| formula | symmetry | case | theory | remark | result |
|---|---|---|---|---|---|
| Sc(Me-amd)Cp2 adsorbed on Al/Sc-terminated Al3Sc(111) precovered with 2.0 (Cp) per nm² | - | 2.03 nm² cell, Me-amd: N,N'-dimethylacetamidinate | rev-vdW-DF2 | - | nearest surface Sc distance from adsorbate C 2.82 Å; longest intra-adsorbate Sc-N bond length 2.18 Å; longest intra-adsorbate C-N bond length 1.45 Å; longest intra-adsorbate Sc-C bond length 2.59 Å; longest intra-adsorbate C-C bond length 1.50 Å |
| α-cristobalite SiO2(101) with 4.9 single silanols per nm² | - | C atom (in C4H12N2P; bonded to 3 H and N; one of 4 alike) of the adsorbed product of the step O-H* + P(NMe2)3 → O-P(NMe2)2* + HNMe2, coverage 0.61 per nm² | HSE06 ΔSCF on r²SCAN+rVV10 geometries | its lab check passed, but had no case like this; the product may have lower forms | EB(C 1s) (adsorbate-free surface E_vac = 0, calibrated to one experimental line) 291.55 eV |
| a single Cl adatom on bare ZrN(100) | - | - | r²SCAN+rVV10 | the program warned about an electronic state | nearest-neighbour distance to Zr at the saddle point for the most facile hop 2.81 Å; adatom height at the transition state of the easiest hop, relative to the clean surface's outermost atom 2.30 Å; Bader charge in the transition state (TS) of the easiest hop -0.79 e; size of the adatom's Hirshfeld spin moment at the activated state of the easiest hop 0.00 μ_B |
| tantalum nitride | P6̄2m | point defect Pd_Ta, the lowest of the inequivalent sites | r2SCAN meta-GGA | not checked against measurements; may not be converged with the cell's size | solution energy of Pd relative to bulk Pd and bulk Ta 3.88 eV |